DFT results

[GGA-PBE] ordered Si0.5Ge0.5 (space group #8), (010) slab, d_slab = 4.0 Å, hydrogen termination: distance between the slab's top and bottom atomic planes, not counting H = 1.954 Å, minimum pair distance r_min (H atoms omitted) = 2.352 Å
[GGA-PBEsol] diamond-cubic Ge (space group Fd-3m), (110) surface, 4.0 Å film, hydrogen-capped: distance between the slab's top and bottom atomic planes, not counting H = 1.935 Å, minimum pair distance r_min (H atoms omitted) = 2.428 Å